Calculated properties

## Ni2RhIr2 (C2/m)
DFT-r2SCAN results
volume: 13 Å³ per atom

## Rb2FeP2O6 (C2/m)
r²SCAN+U shifted to the HSE06 gap results
refractive index at 589 nm (at 16° from c): 1.75
refractive index at 589 nm (along b): 1.76
refractive index at 589 nm (at 16° from a): 1.76

## ScAl7 (Fm-3m)
DFT-r2SCAN results
electrons per atom (filled shells, Sc 3d): 2.2
band centre from the Fermi level (filled shells, Sc 3d): -2.22 eV
electrons per atom (filled shells, Al 3p): 2.1
band centre from the Fermi level (filled shells, Al 3p): -4.16 eV

## MnThTe3 (Cmcm)
r²SCAN+rVV10 results
distance to the next valence band of its spin: 0.43 eV

## LiCdSI (R3m)
DFT-HSE06 results
computed band gap: 2.8 eV

## Sr10CoFe4Mo5O30 (P1)
DFT-HSE06 results
computed band gap: 0.9 eV

## Ca3Cu2V3O12 (Fddd)
r²SCAN+U results
magnetic moment: 0.1 μB per atom

## Ta2MnFe3 (R-3m)
DFT-r2SCAN results
sizes of spin moments (with spin-orbit coupling, Ta): 0.39 μB
sizes of spin moments (with spin-orbit coupling, Mn): 2.22 μB
sizes of spin moments (with spin-orbit coupling, Fe): 2.27 μB
net spin moment (with spin-orbit coupling): 7.63 μB per formula unit

## NaOsO2F2 (P2_1/c)
DFT-r2SCAN results
mean Bader basin volume (Na): 8.3 Å³
mean Bader basin volume (Os): 10.8 Å³
mean Bader basin volume (O): 13.2 Å³
mean Bader basin volume (F): 14.8 Å³

## MgCdS2 (I-42d)
DFT-r2SCAN results
distance to the next valence band: 0.00 eV

## SrCoF6 (R-3)
r²SCAN+U results
bulk modulus: 24 GPa

## La5Ir3Ga2 (I2_13)
DFT-r2SCAN results
wavelength (dip in reflectance): 560 nm
reflectance (dip in reflectance): 46 %